Simulation summary

According to HISS, Ru on Si's site in 3C-SiC [F-43m] (net spin 1 μB at charge +1 and 0 μB at charge 0) (remark: such values missed their lab check) has a Franck–Condon energy E_FC in final charge state +1, from the ground-state geometry of initial charge state 0 of 0.25 eV, a Huang–Rhys factor in charge state +1, starting from the geometry of charge state 0 of 2.9, an effective phonon energy ħΩ in charge state +1, along the +1/0 configuration coordinate of 75 meV, a Franck–Condon energy E_FC in final charge state 0, from the ground-state geometry of initial charge state +1 of 0.25 eV, a Huang–Rhys factor in charge state 0, starting from the geometry of charge state +1 of 2.9 and an effective phonon energy ħΩ in charge state 0, along the +1/0 configuration coordinate of 77 meV.

At the DFT-r2SCAN level, the Sc-Ti pair (ScAl–TiAl) in wurtzite AlN (lowest-energy configuration for each charge state) (remark: not checked against measurements) shows a minimum principal component of the elastic dipole tensor for q = 0 (positive = expansive) of 8.0 eV, an intermediate principal elastic dipole component, charge 0 (sign convention: positive = expansive) of 18.2 eV and a highest principal component of the elastic dipole tensor, P_max (charge state 0, positive for expansion of the host) of 19.9 eV.

According to r2SCAN+rVV10, Co_5 on OH-covered monoclinic HfO2(-111) (terminal OH: 2.3 nm⁻², bridging OH: 2.3 nm⁻²) (most stable flat-lying geometry) has a shortest Co-Co distance in the cluster of 2.24 Å, a nearest-neighbour distance to surface O of 1.95 Å, a Bader charge transfer from the cluster to the support (positive when the cluster loses electrons) of 0.57 e, a total Hirshfeld spin moment of the cluster of 9.4 μ_B and an adhesion energy from a single-point free-cluster reference at the supported geometry (positive if bound) of 5.74 eV.

According to DFT-HSE06, Mg on B's site next to Si on B's site in BN [F-43m] (charge +1, spin 1/2, about Cs symmetry) has a spin population summed over all B atoms of -0.02 electrons, a spin population summed over all Mg atoms of 0.03 electrons, a spin population summed over all N atoms of 0.98 electrons and a spin population summed over all Si atoms of 0.00 electrons.

According to DFT-r2SCAN, O at a substitutional site (OC) in C [Fd-3m] (spin magnetic moments of 1 and 0 μB in charge states -1 and -2, respectively) (remark: one charge would lose its carrier to a band; such barriers missed their lab check, and real ones can be far lower) has a classical thermal barrier for electron capture from the 1D configuration-coordinate model, starting charge state -1 of 0.42 eV and a Marcus activation energy for electron capture by the defect in charge state -1 of 0.35 eV.

At the BEEF-vdW on rev-vdW-DF2 geometries level, an ordered monolayer of the thiol C18H38S (R-SH → RS* + ½ H2, R = octadecyl) on clean Ta(110) single-crystal surface (areal density 3.72 nm⁻², 2-molecule supercell) (remark: this kind of calculation missed its lab check; such changes were mostly too negative) shows an overlayer-induced change in work function ΔW of -2.08 eV.

At the RPBE//rev-vdW-DF2 level, the reaction Rh(EtCp)(chd)* → Rh(cyclo[CH2CHCHCHCHCH])(EtCp)* + H* on Rh(111) precovered with 5.7 NH per nm² (1.57 nm² cell, chd: 1,3-cyclohexadiene) (remark: the reactant is unbound in this method, so this means little) shows an E_TS − E_IS, with the adsorbed reactant as initial state of 1.48 eV.

At the ωB97M-V/C-PCM//B3LYP-D4 level, the oxidative attack of HO2⁻ on the Si-C bond of Si(OSiH3)2(OH)-CH3 (a low-k organosilicate cluster model) in aqueous solution (explicit solvation by 3 extra waters, 1 molar etchant, oxidation in more than one elementary step) (remark: this method missed its lab check; probably too high, as this functional overestimates saddles with a long O-O bond) shows a ΔG‡ at 25 °C (maximum rise in G from the reactants or any prior minimum) of 126.1 kJ/mol and a base-10 logarithm of the per-bond Eyring rate in s⁻¹ at 25 °C and an etchant concentration of 1 mol L⁻¹ of -9.3.

According to RPBE + transition-state theory with a kT/h prefactor, a Si dangling bond back-bonded to three Si atoms near the SiO2/Si(001) interface (0.7 Å into the Si from interface 2, total charge 0, reaction: Si-H + H2O → Si-OH + H2) (remark: one path at one site in one model; not checked against measurements) has a log10 of the ZPE-corrected forward rate constant in s⁻¹ at 125 °C of -5.7, a log10 of the ZPE-corrected forward rate constant in s⁻¹ at 400 °C of 2.2, a log10 of the reverse-reaction rate per second with zero-point vibrational energy correction, 125 °C of -9.6 and a log10 of the reverse-reaction rate per second with zero-point vibrational energy correction, 400 °C of -0.2.

According to RPBE on r2SCAN geometries, an extra B atom in amorphous Ta50C25N25 (relaxed from the largest voids, mean over sites) (remark: the same calculation in r2SCAN missed its lab check; a learned potential made the glass; single hops understate the barrier to diffusion) has a lowest barrier for a single hop of 0.95 eV and a saddle-point solution energy of the lowest-barrier hop vs. bulk B of 1.02 eV.

According to DFT-HSE06, the N-F pair (N_O–F_i) in α-quartz O2Si [P3221] (spin magnetic moments of 1 and 0 μB in charge states -1 and -2, respectively) (remark: it has rearranged away from the named sites; the pair isn't bound at some charges; one vibration describes it poorly; such barriers missed their lab check, and real ones can be far lower) has a classical thermal barrier for electron capture from the 1D configuration-coordinate model, starting charge state -1 of 0.20 eV and a Marcus activation energy for electron capture by the defect in charge state -1 of 0.13 eV.

At the detailed balance with unit sticking on RPBE//rev-vdW-DF2 level, Al(C2H5)F2 adsorbed on Al-terminated D023-ZrAl3(110) (remark: the same calculation in rev-vdW-DF2 missed its lab check on binding energies) shows a log10 k_des(200 °C) in s⁻¹ of 4.8, a log10 k_des(300 °C) in s⁻¹ of 7.1 and a log10 k_des(400 °C) in s⁻¹ of 8.6.